Task: estimate the RPBE on rescaled PBEsol geometries result for cleavage through a sheet of Nb on Co sites in the (0001) plane of Co (P63/mmc) (4.78 Nb per nm² or 1 per 4 primitive cells of the plane, neutral cell, cut between atomic planes 1.98 Å apart) (remark: not checked against measurements).
Answer: ideal work of separation to form two relaxed surfaces 3.74 J/m²

Task: estimate the r2SCAN on r2SCAN+rVV10 geometries result for an I atom (bonded to Hf; one of 3 alike) of intact adsorbed HfI4 on a-Al$_{2}$O$_{3}$ functionalized with OH at 7.2 groups/nm² (θ = 0.90 nm⁻²) (remark: one small patch, and a learned potential made the glass; the surface is metastable, as it has a lower form; a bond of the surface opens).
Answer: Bader effective charge of iodine in the ground state -0.53 e, I Bader charge (core-hole state, incl. hole charge) 0.12 e, number of electrons gained by the adsorbate on core-hole formation from Bader analysis, which overestimates the charge transfer 0.18 and range of initial-state I 3d5/2 core-level shifts among like atoms (max − min) 0.46 eV

Task: estimate the ωB97M-V//ωB97X-D3(BJ) result for gaseous SnMe3(CH2SiMe3) (name: trimethyl(trimethylsilylmethyl)tin).
Answer: contribution of carbon 2p atomic orbitals to the molecular orbital that loses an electron on vertical ionization 72 %, contribution of tin 5p atomic orbitals to the molecular orbital that loses an electron on vertical ionization 14 %, contribution of hydrogen 1s atomic orbitals to the molecular orbital that loses an electron on vertical ionization 5 %, contribution of silicon 3p atomic orbitals to the molecular orbital that loses an electron on vertical ionization 4 % and r$_{rms}$ (ionized orbital, vertical ionization) 2.3 Å

Q: What does r2SCAN+rVV10 give for a (10$\bar{1}$0) slab in vacuum with 6 cation layers cleaved from bulk wurtzite ZnO (space group P6_3mc) (2 by 1 cell, each surface having taken up 2 HF for every 34 Å²) (remark: not checked against measurements)?
A: The tensile (+) or compressive (−) surface stress along the cell's 6.46 Å axis is 0.34 N/m, the tension-positive surface stress at right angles to the cell's 6.46 Å side is 1.21 N/m and the magnitude of the surface stress f$_{xy}$ (x along the 6.46 Å cell edge) is 0.00 N/m.

Task: estimate the r2SCAN+rVV10 result for the reaction O-H* + SiHCl3 → O-SiHCl2* + HCl (first ligand exchange) on amorphous SiO$_{2}$ with 4.1×10¹⁴ OH/cm² (surface supercell of 1.45 nm²) (remark: this method missed its lab check on barriers; one patch of a glass that a learned potential made).
Answer: activation barrier relative to the adsorbed state 0.93 eV, relative energy of the transition state (zero = separated reactants) 0.30 eV, reverse barrier from the adsorbed products 0.95 eV and max(E$_{j}$ − E$_{i}$) over all states i and later states j of the reaction path, including the desorbed state 0.93 eV

Task: estimate the r²SCAN result for an O atom (bonded to 3 In; 3.63 Å from the defect) at interstitial H (charge -1; as a hydroxyl; nearest metals In at 2.4 Å, In at 2.5 Å, Zn at 2.6 Å, Zn at 2.8 Å and Ga at 3.1 Å) in low-density amorphous structure of InGaZnO$_{4}$ at 5.24 grams per cubic centimetre (remark: not checked against measurements; a learned potential made the glass; metals trap two of the electrons, and in HSE06 such forms are almost never as stable as charge +1; includes a lasting rearrangement of the glass; without the cell's charged background, about 0.2 eV higher per unit of positive charge; with the core hole its sign may differ).
Answer: O 1s binding energy shift in the initial-state approximation, relative to the O mean in the pristine film -0.56 eV and initial-state contribution to the O 1s binding energy shift, referenced to the same atom with no defect present -0.18 eV

Task: estimate the PBEsol ΔSCF on r2SCAN+rVV10 geometries result for a Cl atom (bonded to Si of the surface) of reacted BCl3 (split into BCl2 (on N and Si) and Cl (on Si)) on clean (0001) surface of β-Si$_{3}$N$_{4}$ (θ = 0.67 nm⁻²) (remark: its lab check passed, but had no case like this; the surface is metastable, as it has a lower form; other products may be lower).
Answer: binding energy E$_{b}$ of the chlorine 2p3/2 level with respect to the vacuum level of the surface without adsorbates (calibrated to one measured line) 205.20 eV

Task: estimate the RPBE//rev-vdW-DF2 result for Hf(HN(CH3)2)(N(CH3)2)2(NH) adsorbed on Hf/N-terminated HfN(100) (remark: the same calculation in rev-vdW-DF2 missed its lab check; the program warned about an electronic state).
Answer: E$_{form}$ using solid Hf and CH$_{4}$, NH$_{3}$ and H$_{2}$ gases as references 4.23 eV

Q: What does PBEsol give for perovskite SrTiO3 with 1 La for Sr and 1 Al for Ti in 8 formula units (one quasi-random cell, stress-free, space group P1, pseudocubic axes a ≤ b ≤ c) (remark: not checked against measurements; the cell is polar, so this may be a frozen ferroelectric's response; omits the quantum motion that keeps real SrTiO3 non-polar; includes local shifts around the defects)?
A: The ionic contribution to the polarization based on formal charges is 3.9 μC/cm².

Task: estimate the optB88-vdW//r2SCAN+rVV10 result for the reaction MoCl5 → MoCl4* + Cl* at a full inhibitor layer of (dimethylamino)trimethylsilane (bound by SiMe3(NMe2) + H* → SiC3H9* + C2H7N; 2.5 per nm²), less one molecule per cell, on amorphous HfO$_{2}$ with 6.7 OH per 100 Å² of surface (supercell area of 1.19 nm²) (remark: not checked against measurements; one patch of a glass that a learned potential made).
Answer: ΔE$_{TS}$ (vs. separated reactants) -0.50 eV, activation energy from the adsorbed state 1.59 eV, inhibitor-induced shift in transition-state energy (inhibited minus uninhibited surface, each at its best site) 1.86 eV and reaction energy before product desorption, relative to the separated reactants -1.13 eV

Task: estimate the r2SCAN+rVV10 result for Ru_5 cluster on clean Si-Co-Si-trilayer-terminated CoSi$_{2}$(111) (lowest-energy 2D structure, lying flat) (remark: the flat form isn't level).
Answer: minimum Ru–Ru distance within the cluster 2.38 Å, shortest bond length to surface Si 2.31 Å, total Bader charge of the cluster -2.78 e, net Hirshfeld spin moment of the cluster 0.9 μ_B and cluster adhesion energy referenced to the unrelaxed gas-phase cluster in its supported shape (positive means bound) 23.07 eV

Q: What does RPBE//rev-vdW-DF2 give for the reaction Ta(CH3)3Cl2* + H* → Ta(CH3)2Cl2* + CH4* on Si-terminated TaSi2(10-12) (remark: this method puts whole depositions too far uphill; the surface itself rearranges)?
A: The reaction energy at infinite separation of the adsorbed species is -1.39 eV.